Calculated properties

amorphous InGaZnO4 (a-InGaZnO4), In atom (neighbours O at 2.08, 2.12, 2.12, 2.16 and 2.39 Å; nearest metal Zn at 3.25 Å; 2.48 Å from the defect) at an O vacancy (charge +1; the missing O was bonded to 1 In, 1 Ga and 1 Zn; nearest metals Ga at 1.9 Å, Zn at 2.3 Å, In at 2.5 Å, Zn at 3.2 Å and In at 3.4 Å)
functional: LAK on r2SCAN geometries
remark: not checked against measurements; a learned potential made the glass; it may ionize in a larger cell; the isotropic part lacks core polarization; this form is never the stable one in HSE06
Fermi contact term for ¹¹⁵In: 201 MHz
principal value of A(¹¹⁵In) with the smallest magnitude: 195 MHz
middle eigenvalue of the In-115 hyperfine matrix (ordered by magnitude): 196 MHz
¹¹⁵In HFCC (largest-magnitude principal component): 211 MHz